Computed values

When orthorhombic intermetallic W$_3$NbRh$_2$ (space group Fmm2) is calculated with HSE06, the cell volume per atom is 16 Å³ per atom.
We ran MACE-MPA-0 (machine-learned potential) on SrTiF6 (space group R-3m) (-0.75% biaxial strain in the (0001) plane) and found that its cell volume per atom is 14 Å³ per atom.
We ran PET-OMat-S (machine-learned potential) on rhombohedral Ga$_3$AlN$_3$P (space group R3m) and found that its lowest zone-center optical phonon frequency (negative if imaginary) is 144.0 cm-1, its directionally averaged lattice thermal conductivity κ$_L$ at 300 K is 36.98 W m-1 K-1, its in-plane (⊥ c) lattice thermal conductivity at 300 K is 36.71 W m-1 K-1, its c-axis phonon thermal conductivity κ$_{ph}$ at T = 300 K is 37.52 W m-1 K-1 and its directionally averaged lattice thermal conductivity at 300 K without isotope scattering is 38.05 W m-1 K-1.
When tetragonal Mg$_2$GeSn (space group I4/mmm) is calculated with r2SCAN+D3(BJ), the density of states within about 0.2 eV of the Fermi energy is 0.344 states/eV per atom and the mean Fermi speed is 12.25 10⁵ m/s.
We ran HSE06 on monoclinic Be$_3$ZnSeTe$_3$ (space group Pm) ((100) plane strained biaxially by +1%) and found that its a is 6.905 Å, its length of lattice vector b is 4.025 Å, its length of lattice vector c is 7.012 Å, its density is 5.019 g cm⁻³, its mean nearest-neighbour distance is 2.385 Å and its minimum distance from Se to its nearest neighbors is 2.293 Å.
When trigonal Cd$_3$Se$_2$Te (space group P3m1) ((0001) plane strained biaxially by -1.5%) is calculated with PBEsol, the lowest zone-center optical phonon frequency (negative if imaginary) is 18.22 cm-1.
When orthorhombic Be$_2$Cd$_2$STe$_3$ (space group Pmm2) is calculated with PBEsol, the directional harmonic mean hole mass ⟨1/m$_h$*⟩⁻¹ is 0.263 m_0, the polycrystalline shear modulus in the Voigt-Reuss-Hill approximation is 22.17 GPa, the E$_{VRH}$ is 58.60 GPa, the Voigt-Reuss-Hill Poisson ratio ν$_{VRH}$ is 0.322 and the longitudinal acoustic velocity (polycrystalline average) is 3.958 km s⁻¹.
When trigonal MgPbSe$_2$ (magnesium lead selenide) (space group P-3m1) is calculated with HSE06, the calculated energy gap is 1.1 eV.
When rhombohedral GeSi$_7$C$_8$ (space group R3m) is calculated with PBEsol (remark: without LO-TO splitting), the highest optical phonon frequency at Γ is 930 cm-1.
We ran PBEsol on LiAlSn2O6 (space group R3) and found that its ε(0) is 12.
When In3Al2As5 (space group R3m) (+4.5% uniaxial strain along [0001]) is calculated with PBEsol (remark: without LO-TO splitting), the highest optical phonon frequency at Γ is 337 cm-1.
When trigonal TiSi$_2$C$_3$ (space group P3m1) is calculated with r2SCAN, the ε(0) is 16.
We ran RPA@r2SCAN on TiWV2Ge2 (space group P4mm) and found that its formation enthalpy is -0.3 eV/atom.
When tetragonal HfZrMo$_2$Ge$_2$ (hafnium zirconium molybdenum germanide) (space group I4mm) is calculated with HSE06, the lowest zone-center optical phonon frequency (negative if imaginary) is 105.1 cm-1.
When AuAl (space group Pm-3m) (on the lattice of PdAl) is calculated with HSE06, the density of states within about 0.2 eV of the Fermi energy is 0.231 states/eV per atom and the mean Fermi speed is 12.29 10⁵ m/s.
We ran MACE-MPA-0 (machine-learned potential) on Na4SrAs2 (space group R-3m) (remark: without LO-TO splitting) and found that its highest optical phonon frequency at Γ is 227 cm-1.
We ran r2SCAN on orthorhombic intermetallic HfZrPt$_2$Ga$_4$ (space group Amm2) and found that its cell volume per atom is 17 Å³ per atom.
When cubic intermetallic Hf$_2$RuZn (space group Fm-3m) is calculated with HSE06, the calculated energy gap is 0.0 eV.
We ran r2SCAN on tetragonal MnSi$_4$ (manganese silicide) (space group I4/mmm) and found that its magnetic moment per atom is 0.3 Bohr magnetons per atom.
We ran HSE06 on Ag2HgSnS3Se (space group Cm) and found that its calculated energy gap is 0.8 eV.
We ran SevenNet-l3i5 (machine-learned potential) on monoclinic Sn$_2$Pb$_2$S$_3$Se (space group Cm) and found that its lowest zone-center optical phonon frequency (negative if imaginary) is 21.90 cm-1.
We ran r2SCAN on trigonal In$_5$AlP$_4$Sb$_2$ (space group P3m1) and found that its a is 4.272 Å, its length of lattice vector c is 21.08 Å, its density is 4.827 g cm⁻³, its mean nearest-neighbour distance is 2.571 Å, its minimum distance from Al to its nearest neighbors is 2.363 Å and its longest Al–neighbour distance in the first coordination sphere is 2.546 Å.
We ran PBEsol on monoclinic Nb$_4$VCrC$_2$N$_4$ (space group Cm) ((100) plane strained biaxially by +3%) and found that its cell volume per atom is 10 Å³ per atom.
When tetragonal In$_2$BP$_3$ (space group I-4m2) ((001) plane strained biaxially by -2.4%) is calculated with AM05, the energy relative to the unstrained structure is 9.717 meV/atom and the average in-plane stress (tensile positive) is -3.294 GPa.
We ran rMS-RPBEl on HfZr2WN4 (space group P2/m) (remark: doubtful: it includes the strain energy of another functional's geometry) and found that its formation enthalpy is -1.1 eV/atom.
We ran DD-RSH-CAM on monoclinic TeS$_2$ (space group C2) and found that its calculated energy gap is 1.9 eV.
We ran WC on orthorhombic intermetallic AuCu$_3$ (space group Pmmm) and found that its density of states within about 0.2 eV of the Fermi energy is 0.296 states/eV per atom and its mean Fermi speed is 9.227 10⁵ m/s.
We ran PBEsol on cubic KLi$_3$O$_2$ (potassium lithium oxide) (space group Pn-3m) (remark: doubtful: the cell and its end members may not have kept one structure) and found that its formation energy referenced to the Fm-3m phases of Li$_2$O and K$_2$O is 431.7 meV/atom.
We ran vdW-DF-cx on YAuS2 (space group P2/m) and found that its calculated energy gap is 0.9 eV.
We ran PBEsol on tetragonal intermetallic MgLa$_2$Zn$_3$Al$_4$ (space group P-4m2) and found that its electron-phonon resistivity at 300 K is 22 uOhm cm.
When CdHgZn2Se4 (space group Amm2) is calculated with PBEsol (remark: without LO-TO splitting), the highest optical phonon frequency at Γ is 203 cm-1.
We ran SevenNet-0 (machine-learned potential) on tetragonal RbKNa$_2$Se$_2$ (rubidium potassium sodium selenide) (space group P4mm) and found that its cell volume per atom is 31 Å³ per atom.